Simulation summary

## (001)-oriented B1 ZrN surface, 18.2 Å thick film
SevenNet-0 (machine-learned potential) results
surface formation energy: 1.1 J/m2

## 4H-SnS2 [P63mc], sheet, 2 layers
SCAN results
electron affinity: 5.3 eV
lab value: SnS2 (P-3m1): electron affinity = 4.16 eV (single crystal, 300 K, slight surface contamination, possible band bending, XPS and IPES)

## SiGe3 [P-4m2]
PBE results
remark: doubtful: the gap is so narrow that the bands may be crossed or inverted
calculated bandgap: 0.1 eV

## La1 Pd1 Ru1 Sn2 [I4̄m2]
PET-MAD-S 1.6 (machine-learned potential) results
Hill shear modulus: 11.08 GPa
Hill-averaged Young's modulus: 31.88 GPa
elastic constant C11: 87.83 GPa
elastic constant C12: 84.43 GPa
elastic constant C13: 79.47 GPa
elastic constant C33: 119.2 GPa

## RbSO2F [P21/m], (001) surface, 13.6 Å film
r2SCAN+rVV10 results
calculated min. direct gap: 4.489 eV

## (110)-oriented Cl3 H1 Rb4 surface [P4/mmm], 16.1 Å thick film
HSE06@PBE results
calculated min. direct gap: 4.047 eV

## 1T-HfS₂, ultrathin sheet, N = 5 layers
HSE06@PBE results
VBM depth below vacuum: 6.8 eV

## C1 Ge1 Si2 [P6₃mc], neutral silicon-site vacancy (V(Si)) (3-fold site), 32-atom host supercell, chemical potentials taken from the elemental phases
PET-OMat-S (machine-learned potential) results
ΔEf: -0.4 eV